Computed values

According to r2SCAN meta-GGA, AlInPSb [Cm] has a directional harmonic mean hole mass ⟨1/m_h*⟩⁻¹ of 0.188 m_e and a ΔE_mix vs. Cm Al₂PSb and Cm In₂PSb of -3.625 meV per atom. At the GGA-PBEsol level, VGeO4 [I-4] shows a V/N of 18.3 Å^3/atom.